* an N vacancy with added H and F near the interface of Al2O3 on GaN(0001), 1.5 Å into the GaN from interface 1, the Ga face, (0001), of GaN against Al2O3: HSE (remark: one site in one model; shallow levels aren't counted; its depth differs with its charge) lowest-energy charge state with the Fermi level at the GaN valence band edge 3 e, q (E_F at GaN CBM) -1 e